DFT results

* hexagonal BN, beryllium atom occupying a boron lattice site (BeB), at the measured lattice, charge 0, spin 1/2, about C2v symmetry, nucleus: B with 3 N at 1.44 to 1.45 Å, 1.44 Å from the atom with the most spin, mean of 2 alike: PBEsol on HSE06 geometries isotropic hyperfine parameter a for ¹¹B -7.46 MHz, axial part b of the boron-11 hyperfine tensor (where A∥ = a + 2b) 1.22 MHz, boron-11 quadrupole coupling constant (QCC) 3.49 MHz, local spin population from Voronoi analysis 0.001 electrons